Calculated properties

According to PBEsol on r²SCAN+rVV10 geometries, a free-standing (001) slab of monoclinic (P21/c) Hf0.5Zr0.5O2 with 6 cation layers (Hf and Zr in alternate planes, 2×1 cell, bare, doped with 2 Lu for Hf and 1 O vacancy per 53 Å² cell, dopants in the second cation layer at the face with the lower vacuum level before doping) (remark: the same calculation in r2SCAN+rVV10 missed its lab check) has a Lu dopant segregation energy referenced to the mid-film position, negative for favorable segregation of -0.131 eV per Lu.